{"formula": "orthorhombic ZrTiNiSi3", "sg": "No. 38", "xc": "PET-OMat-S (machine-learned potential)", "energy of formation [eV per atom]": -0.54}
{"formula": "orthorhombic Zr2Nb2AlGa", "sg": "No. 63", "xc": "r2SCAN", "density [g/cm³]": 6.713, "mean distance to the nearest neighbour [Å]": 2.794, "lattice constant a [Å]": 5.481, "lattice constant b [Å]": 15.32, "lattice constant c [Å]": 5.481, "mean distance from Ga to its 9 nearest neighbours [Å]": 2.828}
{"formula": "rhombohedral MgHg4Se3Te2", "sg": "No. 160", "xc": "HSE06", "energy of formation [eV per atom]": -0.48}
{"formula": "orthorhombic Rb2AuAs", "sg": "No. 63", "case": "on the lattice of Cs2AuAs", "xc": "HSE06", "remark": "without LO-TO splitting", "top optical phonon [cm⁻¹]": 194}
{"formula": "monoclinic K2LaBiS4", "sg": "No. 10", "xc": "LDA", "energy of formation [eV per atom]": -1.47}
{"formula": "tetragonal La2CaAl", "sg": "No. 99", "xc": "HSE06", "bulk modulus [GPa]": 30}
{"formula": "tetragonal RuCu2Al3", "sg": "No. 123", "xc": "PBEsol", "bulk modulus [GPa]": 156}
{"formula": "LaCu2Ga", "sg": "R-3m", "xc": "TPSS", "density of states within about 0.2 eV of the Fermi level [states/eV per atom]": 0.716, "mean Fermi velocity [10⁵ m/s]": 4.146}
{"formula": "tetragonal La2Cr2O3Se2", "sg": "No. 139", "xc": "r²SCAN+SOC", "remark": "not the ground state", "net moment [μB per atom]": 0.89}
{"formula": "cubic AuCoP", "sg": "No. 216", "xc": "PBEsol", "volume [Å³ per atom]": 14.4}
{"formula": "tetragonal YZrAs", "sg": "No. 139", "xc": "WC", "theoretical band gap [eV]": 0.00}
{"formula": "triclinic RbHgBiBr3Cl3", "sg": "No. 1", "xc": "MS-PBEl", "energy of mixing from RbHgBiBr6 and RbHgBiCl6 in the P312 structure [meV/atom]": -23.01}